| Formula | System | Method | Remark | Isotropic C-13 hyperfine coupling of the atom with the most spin (charge state -1) [MHz] |
|---|---|---|---|---|
| near-interfacial C DB (three back bonds to Si) with added F in model 3 of a stack of SiO2 on {0001}-oriented 4H-SiC | 0.9 Å deep in 4H-SiC, interface 2, C-face (000-1) 4H-SiC/SiO2 | HSE06 hybrid DFT | one site in one model; this method missed its lab check | 183.5 |